Computed values

Sn2V2CGe3 (Pmm2)
functional: r2SCAN
remark: doubtful: it relaxed to a cell whose proportions differ from the given one's by over 8%
density of states within about 0.2 eV of the Fermi level: 0.563 states/eV per atom
spin polarisation near the Fermi level: 36.91 %
largest spin moment on one atom: 2.290 μB

Ti2Se (No. 194), -1.2% isotropic strain within the (0001) plane
functional: r2SCAN
density of states within about 0.2 eV of the Fermi level: 0.603 states/eV per atom
energy relative to the unstrained cell: 3.258 meV/atom
mean in-plane stress, positive in tension: -2.541 GPa

ScCuSi (P63/mmc), +1.6% biaxial strain in the (0001) plane, other dimensions held
functional: rSCAN
density of states within about 0.2 eV of the Fermi level: 0.380 states/eV per atom
energy relative to the unstrained cell: 7.861 meV/atom
mean in-plane stress, positive in tension: 4.957 GPa

CsVAs2 (No. 227)
functional: PBEsol
density of states within about 0.2 eV of the Fermi level: 0.566 states/eV per atom
shear modulus (Hill average): 1.31 GPa
Young's modulus (Hill average): 3.88 GPa
elastic constant C11: 42.08 GPa
elastic constant C12: 41.66 GPa
elastic constant C44: 3.42 GPa

CaMg2PdPt (No. 63)
functional: PBEsol
remark: doubtful
density of states within about 0.2 eV of the Fermi level: 0.318 states/eV per atom

FeRhPt4 (No. 38)
functional: HISS
density of states within about 0.2 eV of the Fermi level: 0.288 states/eV per atom
spin polarisation near the Fermi level: -32.27 %
largest spin moment on one atom: 3.743 μB

ZnNiSb2 (P-3m1)
functional: HSE06
density of states within about 0.2 eV of the Fermi level: 0.333 states/eV per atom
mean Fermi velocity: 6.793 10⁵ m/s

V6N (No. 162), with the lattice vectors of Mn6N
functional: PBEsol+SOC
density of states within about 0.2 eV of the Fermi level: 1.252 states/eV per atom

CrMn2Ni (No. 123), uniaxial strain ∥ [100]: +0.75%
functional: r2SCAN
remark: doubtful
density of states within about 0.2 eV of the Fermi level: 0.515 states/eV per atom
mean Fermi velocity: 3.710 10⁵ m/s
spin polarisation near the Fermi level: -15.59 %
largest spin moment on one atom: 3.775 μB
energy relative to the unstrained cell: 0.232 meV/atom
uniaxial stress, positive in tension: 0.708 GPa

Sr2CaInN (P4/mmm)
functional: HSE12s
density of states within about 0.2 eV of the Fermi level: 0.719 states/eV per atom
shear modulus (Hill average): 28.99 GPa
Young's modulus (Hill average): 71.15 GPa
elastic constant C11: 67.10 GPa
elastic constant C12: 29.38 GPa
elastic constant C13: 29.31 GPa

HfV3P2 (No. 107), -1.5% isotropic strain within the (110) plane
functional: r2SCAN
density of states within about 0.2 eV of the Fermi level: 0.696 states/eV per atom
energy relative to the unstrained cell: 9.567 meV/atom
mean in-plane stress, positive in tension: -7.540 GPa

NbMoS3Se (No. 156), uniaxial strain ∥ [11-20]: +1.5%
functional: HSE06+D3(BJ)
density of states within about 0.2 eV of the Fermi level: 0.368 states/eV per atom
energy relative to the unstrained cell: 2.460 meV/atom
uniaxial stress, positive in tension: 2.862 GPa

RhCu3 (No. 25)
functional: optB88-vdW
density of states within about 0.2 eV of the Fermi level: 0.698 states/eV per atom

Hf2CCd (R3m), on the lattice of Hf2CSn
functional: vdW-DF3-opt1
density of states within about 0.2 eV of the Fermi level: 0.599 states/eV per atom
mean Fermi velocity: 3.319 10⁵ m/s

Y2ZrScP2 (No. 71)
functional: r²SCAN+D3(BJ)
density of states within about 0.2 eV of the Fermi level: 1.029 states/eV per atom

ScAu2Sb (No. 123)
functional: rev-vdW-DF2
density of states within about 0.2 eV of the Fermi level: 0.436 states/eV per atom
mean Fermi velocity: 6.143 10⁵ m/s

Si5C3 (No. 160)
functional: WC
density of states within about 0.2 eV of the Fermi level: 0.165 states/eV per atom

SrTiPt2Sn (I-4m2)
functional: HSE06
density of states within about 0.2 eV of the Fermi level: 0.567 states/eV per atom
shear modulus (Hill average): 25.48 GPa
Young's modulus (Hill average): 70.99 GPa
elastic constant C11: 130.6 GPa
elastic constant C12: 92.55 GPa
elastic constant C13: 99.60 GPa

LaCoAl5 (No. 123), P = 3 GPa
functional: PBEsol
density of states within about 0.2 eV of the Fermi level: 0.271 states/eV per atom

V2MoRu (No. 123)
functional: WC
density of states within about 0.2 eV of the Fermi level: 0.536 states/eV per atom
mean Fermi velocity: 4.308 10⁵ m/s

MoMnFeAl (No. 99)
functional: PBEsol+SOC
density of states within about 0.2 eV of the Fermi level: 0.459 states/eV per atom

MgZr2C (No. 194)
functional: r²SCAN-L
density of states within about 0.2 eV of the Fermi level: 0.774 states/eV per atom

TiRu2MoN4 (No. 156)
functional: vdW-DF-cx
density of states within about 0.2 eV of the Fermi level: 0.727 states/eV per atom

Ba2SrCd2 (No. 164)
functional: LDA
density of states within about 0.2 eV of the Fermi level: 0.972 states/eV per atom